We ran DFT-r2SCAN on Rb2SnSi3O9 in P63/m and found that its strongest infrared line wavenumber is 960 1/cm, its absolute infrared intensity of the most intense band is 2918 km/mol, its total infrared absorption intensity is 9983 km/mol and its highest LO frequency of the IR-active modes is 1139 1/cm. When Li5CrCl8 in No. 65 is calculated with r²SCAN+U and HSE06, the strongest infrared line wavenumber is 224 1/cm, the absolute infrared intensity of the most intense band is 765 km/mol, the total infrared absorption intensity is 3980 km/mol and the highest LO frequency of the IR-active modes is 398 1/cm. When Y2MgRhO6 in No. 14 is calculated with PBEsol+U, the strongest infrared line wavenumber is 566 1/cm, the absolute infrared intensity of the most intense band is 1042 km/mol, the total infrared absorption intensity is 8614 km/mol and the highest LO frequency of the IR-active modes is 663 1/cm. When La2SnO5 in No. 62 is calculated with DFT-r2SCAN, the strongest infrared line wavenumber is 291 1/cm, the absolute infrared intensity of the most intense band is 1040 km/mol, the total infrared absorption intensity is 6894 km/mol and the highest LO frequency of the IR-active modes is 660 1/cm. When MgHgZn2Se4 in No. 121 is calculated with r²SCAN+rVV10 and r²SCAN, the strongest infrared line wavenumber is 282 1/cm, the absolute infrared intensity of the most intense band is 422 km/mol, the total infrared absorption intensity is 1642 km/mol and the highest LO frequency of the IR-active modes is 329 1/cm. When ZnSiAsP in No. 9 is calculated with DFT-r2SCAN, the strongest infrared line wavenumber is 477 1/cm, the absolute infrared intensity of the most intense band is 272 km/mol, the total infrared absorption intensity is 1075 km/mol and the highest LO frequency of the IR-active modes is 495 1/cm. We ran DFT-r2SCAN on BaSrMgTeO6 in F-43m and found that its strongest infrared line wavenumber is 301 1/cm, its absolute infrared intensity of the most intense band is 2450 km/mol, its total infrared absorption intensity is 6548 km/mol and its highest LO frequency of the IR-active modes is 742 1/cm. We ran r²SCAN+rVV10 and r²SCAN on BaAu2GeSe2S2 in No. 5 and found that its strongest infrared line wavenumber is 365 1/cm, its absolute infrared intensity of the most intense band is 315 km/mol, its total infrared absorption intensity is 1259 km/mol and its highest LO frequency of the IR-active modes is 380 1/cm. We ran r²SCAN+rVV10 and r²SCAN on C3H5NO2SZn in No. 19 and found that its strongest infrared line wavenumber is 1555 1/cm, its absolute infrared intensity of the most intense band is 440 km/mol, its total infrared absorption intensity is 2864 km/mol and its highest LO frequency of the IR-active modes is 3539 1/cm. We ran DFT-r2SCAN on BaCa6O(PO4)4 in No. 166 and found that its strongest infrared line wavenumber is 1033 1/cm, its absolute infrared intensity of the most intense band is 4427 km/mol, its total infrared absorption intensity is 18111 km/mol and its highest LO frequency of the IR-active modes is 1137 1/cm. We ran r²SCAN+rVV10 and r²SCAN on Al2SnTe in No. 122 and found that its strongest infrared line wavenumber is 279 1/cm, its absolute infrared intensity of the most intense band is 297 km/mol, its total infrared absorption intensity is 929 km/mol and its highest LO frequency of the IR-active modes is 351 1/cm. We ran r²SCAN+rVV10 and r²SCAN on CaCl2·6H2O in P321 and found that its strongest infrared line wavenumber is 3526 1/cm, its absolute infrared intensity of the most intense band is 5050 km/mol, its total infrared absorption intensity is 16557 km/mol and its highest LO frequency of the IR-active modes is 3668 1/cm.